First-principles data

r²SCAN run on tetragonal manganese aluminum osmium oxide MnAlOsO6 (P-421m) finished: magnetic moment = 0.00 μB per atom
r²SCAN run on Lu2Zn2O5 (P63/mmc) finished: formation energy = -2.71 eV per atom
r²SCAN run on Nb2MnB4 (Immm), (017) surface finished: surface energy = 2.88 J/m²
r²SCAN run on trigonal lithium calcium iron nitride LiCaFeN2 (P3m1) finished: volume = 11.4 Å³ per atom
r²SCAN run on cubic Rh2CoGa intermetallic (Fm-3m), (331) slab finished: surface energy = 2.08 J/m²
HSE run on monoclinic Mg3(PO4)2·8H2O (C2/m) finished: theoretical band gap = 7.08 eV
PET-MAD, harmonic, on a structure that the potential relaxed and DFT didn't run on TaNF2 (P21/c) finished: lowest optical phonon at Γ (negative if imaginary) by a learned potential = 94 cm⁻¹, highest phonon at Γ without the LO shift by a learned potential = 848 cm⁻¹, lowest phonon among the waves that double the cell (negative if imaginary) by a learned potential = 14 cm⁻¹, most imaginary phonon (negative, or 0 if there is none) by a learned potential = 0 cm⁻¹, top of the phonon spectrum by a learned potential = 858 cm⁻¹, mean phonon frequency by a learned potential = 351 cm⁻¹
the RPA on formation and cohesion (on r²SCAN's orbitals) run on orthorhombic strontium nickel ruthenium oxide Sr4NiRuO8 (Cmmm) finished: cohesive energy by the RPA = 4.90 eV per atom, formation energy by the RPA = -2.28 eV per atom
r²SCAN run on monoclinic Al2ZnB2ON4 (P21) finished: volume = 9.5 Å³ per atom
r²SCAN run on monoclinic technetium silicide TcSi3 (C2/c) finished: formation energy = -0.20 eV per atom
r²SCAN run on KCo2Te2 (Cmcm) finished: magnetic moment = 0.00 μB per atom
r²SCAN+U run on orthorhombic cobalt palladium zirconium oxide CoPd2ZrO6 (Pmc21) (remark: the magnetic order is undecided) finished: magnetic moment = 0.30 μB per atom
r²SCAN run on AlPON2 (C2/c) finished: shear modulus = 176 GPa, Young's modulus = 425 GPa
r²SCAN run on monoclinic CaBeC2O6 (Pc), (10-2) slab (remark: may be polar) finished: surface energy = 0.92 J/m²
r²SCAN+rVV10 run on tetragonal manganese gold niobium sulfide MnAuNbS4 (P4/nmm) finished: formation energy = -0.62 eV per atom
r²SCAN+rVV10 run on monoclinic bismuth ruthenium oxide Bi2RuO5 (C2/c) finished: formation energy = -1.22 eV per atom